Computed values

At the r²SCAN level, an isolated Fe impurity in HfZr2N in Cmc21, No. 36 shows a heat of solution of Fe of 1.58 eV, a heat of solution of Fe at saturation of 1.94 eV and a change of volume by one atom of Fe of -7.7 Å³.
According to r²SCAN, RbMg(CO3)F in P-62m, No. 189 has an electronic permittivity by r2SCAN of 2.34.
At the r²SCAN level, MgCN2 in R-3m, No. 166 shows a density of 2.47 g/cm³, an energy above competing phases of -317 meV/atom and a cohesive energy of 5.48 eV/atom.
At the r2SCAN+rVV10 level, a (010)-oriented Sr3Ag2Sn3 surface in Cmcm, No. 63 shows a surface energy of 0.70 J/m².
At the r²SCAN level, Fe2Co4GaSi in P4/mmm, No. 123 shows a largest atomic moment of 3.07 μB, a magnetisation of 1.42 T, a size of the spin polarisation at Fermi level of 74 % and a lead of parallel spins over the best other order of 132 meV per magnetic atom.
At the band alignment in G0W0 (on r2SCAN's bands) level, a (01-18)-oriented SrSn3Se4 surface in R-3m, No. 166 shows an ionisation energy by G0W0 of 4.36 eV and an electron affinity by G0W0 at the most stable face of 3.74 eV.
At the r²SCAN level, face-centered cubic Ir shows a bulk modulus of 380 GPa. In the lab, it shows a bulk modulus of 370 GPa (fcc).
At the AFQMC on cohesion (against r2SCAN) level, SiO2 in I-42d, No. 122 shows a correction by AFQMC to the cohesive energy of 0.03 eV per atom.
According to r2SCAN+rVV10, Fe5Ni7 in P4/mmm, No. 123 has a formation energy of -0.11 eV per atom.
At the r²SCAN level, a (010)-oriented ZrGe11N16 surface in Pm, No. 6 shows an ionization energy of 5.15 eV.
At the PBEsol level, Cu2SnSeS2 in Imm2, No. 44 shows a bulk modulus of 74 GPa.
According to r²SCAN, a (112)-oriented Zr2Nb2Rh surface in I4/mmm, No. 139 has a work function of 3.93 eV.
According to r²SCAN, BaMg6Zn4 in P-6m2 has a density of 3.79 g/cm³, an energy above competing phases of 7 meV/atom, a cohesive energy of 1.80 eV/atom and a states at Fermi level of 0.38 per eV per atom.
At the HSE06 level, chalcopyrite CuGaTe2 shows a computed least direct gap of 1.37 eV and a computed band gap with spin-orbit coupling of 1.12 eV. Measurements on CuGaTe2 (I-42d) find a band gap of 1.2 eV (chalcopyrite, 300 K) and a band gap of 1.23 eV (chalcopyrite).
At the r²SCAN level, a (110)-oriented YInO3 surface in Pnma, No. 62 shows a surface energy of 1.51 J/m².
According to r²SCAN, an isolated Ru impurity in MoB3 in R-3m, No. 166 has a heat of solution of Ru of 0.60 eV, a heat of solution of Ru at saturation of 1.54 eV and a change of volume by one atom of Ru of -0.3 Å³.